Calculations on Sc_i in amorphous Si$_2$N$_2$O (charge state q = +2, lowest-energy site per supercell, averaged over supercells) with r2SCAN (remark: this method missed its lab check; a learned potential made the glass; charge or spin leaves the guest in some cells; the guest binds to a flaw of the glass in some cells) yield a distance from Sc to its nearest atom of 1.95 Å.